DFT results

* monoclinic HgCsSiTe3 (C2/m): PBEsol enthalpy of formation -0.38 eV per atom
* orthorhombic BeAg2Cl6 (C222): r²SCAN+rVV10 enthalpy of formation -0.91 eV per atom
* Sr3Nb2O7 (I4/mmm): r²SCAN+rVV10 enthalpy of formation -3.13 eV per atom
* rhombohedral ThY2C2Br2 (R-3m): HSE06+D3 enthalpy of formation -1.19 eV per atom